A freestanding nanowire (growth direction [2-1-10], diameter 0.92 nm) of tantalum nitride (P-6m2, hexagonal) (18 atoms per unit cell, composition Ta9N9, T = 300 K, transport along the wire axis) was studied in RPBE on rescaled r2SCAN geometries (remark: not checked against measurements; functionals differ widely on its moments; another spin state competes), where its conductance in the ballistic limit equals 4.14 G₀, its area-normalized ballistic conductance equals 0.477 ×10¹⁵ S/m², its specific ballistic conductance (G/A) divided by its bulk value equals 11.5, its CRTA conductivity divided by the bulk value at identical τ equals 11.6 and its relative contribution of the majority spin channel to the total ballistic conductance equals 40 %. Within CCSD(T)//ωB97X-D3(BJ), TaFCl → TaF + Cl (gas phase) (remark: not checked against measurements; a ground state's spin is unsure; spin-contaminated) is found to have a ΔE_diss(0 K) of 4.85 eV.